Calculated properties

* monoclinic ScIBr [No. 11], selenium substituting for bromine (Se_Br), on 1 of 8 sublattice sites: HSE06+D3(BJ) (remark: doubtful: the cells may differ in a second way, such as a distortion that only some of them made, so their differences needn't come from the stated change) substitution energy -0.82 eV
* orthorhombic CuSn2 [No. 62], (100) facet, 10.7 Å thick: HSEsol density of states within about 0.2 eV of the Fermi level 0.342 states/eV per atom
* orthorhombic Ba2SrPd [No. 71]: r²SCAN density of states within about 0.4 eV of the Fermi level 0.746 states/eV per atom
* rhombohedral Pt2PdSi4 [No. 166], iridium substituting for platinum (Ir_Pt), on 1 of 8 sublattice sites: PET-OMat-S (machine-learned potential) substitution energy -0.10 eV
* LaPdSn [P31m]: r²SCAN+SOC density of states within about 0.4 eV of the Fermi level 0.367 states/eV per atom
* Mg2Sn2PAs3 [C2], Te substituting for P, 1 in 4: r²SCAN lattice constant a 13.44 Å, lattice constant b 6.100 Å, lattice constant c 6.082 Å, mean distance from the doped site to its 4 nearest neighbours 2.850 Å, change in volume per atom 2.980 %
* tetragonal Au8AgZn5 [No. 82]: r²SCAN density of states within about 0.4 eV of the Fermi level 0.272 states/eV per atom
* tetragonal Cs2HfBrI5 [No. 107], neutral hydrogen at an interstitial site (H_i), pure-element reservoirs, 36-atom supercell: HSE (remark: doubtful: it includes the strain energy of another functional's geometry) formation energy 2.61 eV
* monoclinic LuSbI6 [No. 5], bromine substituting for iodine (Br_I) (site 3 of 3), on 1 of 24 sublattice sites: LDA (remark: doubtful: it includes the strain energy of another functional's geometry) substitution energy -0.40 eV
* monoclinic La3Rh7Au2 [No. 12], neutral lanthanum-on-rhodium antisite (La_Rh) (6-fold site), 36-atom supercell: r²SCAN mean outward shift of the defect site's first shell of neighbours 0.016 Å, largest shift of a host atom 0.167 Å
* tetragonal Mg12PdIn3 [No. 123], neutral palladium-on-indium antisite (Pd_In) (site 2 of 2), pure-element reservoirs, 32-atom supercell: SevenNet-l3i5 (machine-learned potential) formation energy -0.72 eV
* monoclinic Mg2Pb5S7 [No. 12], antimony substituting for sulfur (Sb_S) (site 1 of 4), on 1 of 21 sublattice sites: GGA-PBEsol (remark: doubtful: the moment doesn't fit the electron count, so bands are partly filled on this k-mesh) net spin moment of the cell 0.548 μB, largest spin moment on one atom 0.119 μB
* orthorhombic Cu4Mg2SiGeSe4S4 [No. 38]: LDA electron effective mass 0.16 m_e
* monoclinic TiGeO4 [No. 14], (001) facet, 7.4 Å thick: r²SCAN ionization potential 6.95 eV
* AgCu3Al6 [P3m1]: r²SCAN density of states within about 0.4 eV of the Fermi level 0.241 states/eV per atom
* VHf3NbC5, (010) film, around 9 Å in thickness, indices relative to the ordered structure's axes: GGA-PBEsol lattice constant a 3.177 Å, lattice constant b 15.83 Å, mean distance to the nearest neighbour 2.167 Å, height between the outermost atoms 6.871 Å